Computed values

r2SCAN on r2SCAN+rVV10 geometries run on pristine GaAs(110), surface As atom (bonded to 3 Ga, and to Ti of the adsorbate; 0.2 Å below the adsorbate-free surface's top heavy atom) beside intact adsorbed Ti(NMe2)4, adsorption density 0.74 nm⁻² finished: Bader charge of As (ground state) = -0.86 e, Bader charge of As (with the core hole, counting its charge) = -0.85 e
DFT-r2SCAN run on aluminum arsenide, Be-on-Al substitution adjacent to a Si-on-Al substitution, charge 0, atom: As with 1 Be at 2.35 Å, 1 Si at 2.38 Å and 2 Al at 2.49 Å, 2.4 Å from the defect finished: Bader charge of As (ground state) = -1.59 e, change in the Bader charge of As (from the perfect crystal) = 0.40 e
DFT-r2SCAN run on gallium nitride, As-on-N substitution adjacent to a Ca-on-Ga substitution, charge +3, atom: As with 2 N at 1.89 to 2.18 Å, 1 Ga at 2.39 Å and 1 Ca at 2.62 Å, part of the defect finished: Bader charge of As (ground state) = 0.30 e